DFT results

r2SCAN predicts that MnCs2Cl5Br (#107) (parallel spin configuration) has a total magnetic moment per atom of 0.33 μB/atom.

r2SCAN gives SbGa3Se4Te2 (Cm) (-0.8% uniaxial strain along [100]) a volume of 29.8 Å3/atom.

HSE06 predicts that ordered Cd0.2Mg0.2Zn0.6O (#1) (uniaxial [010] strain of +2.4%) has a calculated minimum direct energy gap of 2.419 eV, a strain energy of 2.538 meV per atom and a uniaxial stress (+ tensile, − compressive) of 2.785 GPa.

GW (G₀W₀@HSE06) predicts that HfSn2PtS8 (P3m1) (+3.6% biaxial strain in the (0001) plane) has a calculated minimum direct energy gap of 2.236 eV and a median energy of optical transitions of 5.429 eV.

r2SCAN gives ordered Ba1.5Sr0.5WO3F4 (#1) a D_calc of 6.071 g cm⁻³, an average nearest-neighbor distance of 2.172 Å, a lattice parameter a of 7.118 Å, a cell parameter along the b axis of 7.316 Å, a c lattice constant of 7.386 Å and a Sr-site bond length averaged over the 8 nearest neighbours of 2.642 Å.

r2SCAN gives Pd4W3V5 (#107) (ordering with I4mm symmetry, 50% of pairs unlike) a lattice parameter a of 4.274 Å, a c lattice constant of 19.05 Å, a D_calc of 11.76 g cm⁻³ and an average nearest-neighbor distance of 2.614 Å.

r2SCAN+SOC predicts that Ag3Sr (#166) has an electronic density of states near the Fermi level (within about 0.2 eV) of 0.338 states/eV per atom and a mean Fermi velocity ⟨vF⟩ of 8.697 10⁵ m/s.

r2SCAN gives Ni6Pd2CoFe3 (#99) ((110) biaxial strain, ε = +1%) a calculated band gap of 0.00 eV.

r2SCAN gives Nb7Ta4 (#2) an electronic density of states near the Fermi level (within about 0.4 eV) of 1.358 states/eV per atom.

r2SCAN gives LiGa3 (Pm-3m) a volume of 16.0 Å3/atom.

HSE06 predicts that Na2CdBr4 (Cmmm) (-1.5% uniaxial strain along [001]) has a lattice parameter a of 8.594 Å, a cell parameter along the b axis of 11.99 Å, a c lattice constant of 4.066 Å, a D_calc of 3.791 g cm⁻³, an average nearest-neighbor distance of 2.849 Å and a distance from cadmium to the closest atom in its first coordination shell of 2.801 Å.

r2SCAN predicts that Mg4HgTe5 (R-3m) has a calculated band gap of 0.00 eV.